First-principles data

## FeCo₃ (Pm3̄m, #221)
PBEsol results
density: 9.111 g/cm³
mean distance to the nearest neighbour: 2.466 Å
lattice constant a: 3.487 Å
mean distance from the Co site to its 12 nearest neighbours: 2.466 Å

## Cu₄O₂SeS (P2, #3), under biaxial strain of -0.75% in the (001) plane
PBEsol results
lattice constant a: 4.428 Å
lattice constant b: 4.416 Å
lattice constant c: 5.741 Å
density: 5.877 g/cm³
mean distance to the nearest neighbour: 2.034 Å
shortest distance from S to its first shell of neighbours: 2.268 Å

## VHfN₂ (P6̄m2, #187)
MS2 results
remark: doubtful: it includes the strain energy of another functional's geometry
formation energy: -1.27 eV/atom

## In₂PSb (R3m, #160), under 8 GPa
WC results
density of states within about 0.2 eV of the Fermi level: 0.038 states/eV per atom

## 3R-WS2 (R3m)
PBE+D3(BJ) results
theoretical smallest direct gap: 1.929 eV
expt.: smallest direct gap = 2.06 eV (3R, 77 K, A exciton transition energy, exciton binding not added)

## SnSiO4 (Cmmm), -0.5% uniaxial strain along [100]
PBE results
volume: 10.2 Å³/atom

## GaEuO₃ (C2/m, #12), uniaxial strain ε = -1.6% along [100]
HSE06 results
largest spin moment on one atom: 5.888 μB

## Ga₂InAlO₆ (Cm, #8)
rSCAN results
theoretical band gap: 2.45 eV